Simulation summary

Palladium on the aluminum site (PdAl) in yttrium orthoaluminate perovskite (with 12.5% palladium) was studied in DFT (PBEsol), where its total magnetic moment per cell equals 1 μ_B and its maximum spin magnetic moment on a single atom equals 0.548 μ_B.

Within optB86b-vdW, manganese on the lead site (MnPb) in alpha-lead(II) oxide (substituted fraction x = 1/16) is found to have a total magnetic moment per cell of 3.029 μ_B and a maximum spin magnetic moment on a single atom of 2.983 μ_B.

Na substituting for Sr (10-fold site) in Sr3V2O8 (R-3m) (1 in 6) was studied in DFT (PBEsol) (remark: doubtful: the moment doesn't fit the electron count, so bands are partly filled on this k-mesh), where its total magnetic moment per cell equals 0.839 μ_B and its maximum spin magnetic moment on a single atom equals 0.106 μ_B.

Co substituting for Si in chalcopyrite ZnSiAs2 (I-42d) (1 in 10) was studied in DFT (PBEsol), where its total magnetic moment per cell equals 1 μ_B and its maximum spin magnetic moment on a single atom equals 0.749 μ_B.

Antimony on the sulfur site (SbS) (site 6 of 6) in HfZrTiS6 (P3m1) (substituted fraction x = 1/24) was studied in optB86b-vdW (remark: doubtful: the moment doesn't fit the electron count, so bands are partly filled on this k-mesh), where its total magnetic moment per cell equals 0.540 μ_B and its maximum spin magnetic moment on a single atom equals 0.103 μ_B.

I substituting for S (site 2 of 3) in GeS2 (Fdd2) (1 in 24) was studied in r2SCAN meta-GGA, where its total magnetic moment per cell equals 1 μ_B and its maximum spin magnetic moment on a single atom equals 0.227 μ_B.

A neutral vacancy on the oxygen sublattice (VO) (3-fold site) in NaAgN2O4 (Fdd2) (cell size N_atoms = 32) was studied in r2SCAN meta-GGA, where its total magnetic moment per cell equals 2 μ_B.

Within r²SCAN+rVV10, iron on the magnesium site (FeMg) in anti-bixbyite magnesium nitride (substituted fraction x = 1/24) is found to have a total magnetic moment per cell of 4 μ_B and a maximum spin magnetic moment on a single atom of 3.165 μ_B.

Within r2SCAN meta-GGA, cadmium on the titanium site (CdTi) (site 2 of 2) in La4Ti3O12 (R-3) (substituted fraction x = 1/6) is found to have a total magnetic moment per cell of 2 μ_B and a maximum spin magnetic moment on a single atom of 0.542 μ_B.

A neutral nitrogen self-interstitial (N_i) in Ba2ZnNAs (P21/m) (cell size N_atoms = 30) was studied in DFT (PBEsol), where its total magnetic moment per cell equals 1 μ_B and its maximum spin magnetic moment on a single atom equals 0.178 μ_B.

In substituting for Hf in La2Hf3O9 (I23) (1 in 6) was studied in r2SCAN meta-GGA, where its total magnetic moment per cell equals 1 μ_B and its maximum spin magnetic moment on a single atom equals 0.456 μ_B.

Lead on the iron site (PbFe) in K2TlFeO4 (I-4) (substituted fraction x = 1/4) was studied in r2SCAN meta-GGA (remark: not the ground state; doubtful), where its total magnetic moment per cell equals 14.07 μ_B.

Bismuth on the silicon site (BiSi) in silicon dichloride (SiCl2) (Pnma) (substituted fraction x = 1/8) was studied in r²SCAN+rVV10 (remark: doubtful), where its total magnetic moment per cell equals 0.321 μ_B and its maximum spin magnetic moment on a single atom equals 0.027 μ_B.

Selenium on the bromine site (SeBr) in KSrBr3 (R-3) (with 16.7% selenium) was studied in PBEsol+SOC, where its total magnetic moment per cell equals 0.945 μ_B, its maximum spin magnetic moment on a single atom equals 0.468 μ_B and its highest atom-resolved orbital moment m_L in absolute value equals 0.085 μ_B.

Within mBEEF, iron on the nickel site (FeNi) in nickel stannate (NiSnO3) (R3c) (substituted fraction x = 1/8) is found to have a total magnetic moment per cell of 2.074 μ_B and a maximum spin magnetic moment on a single atom of 3.681 μ_B.

Within DFT (PBEsol), Cr substituting for Ca (11-fold site) in Ca3SiO (Imma) (1 in 18) is found to have a total magnetic moment per cell of 4.033 μ_B and a maximum spin magnetic moment on a single atom of 3.179 μ_B.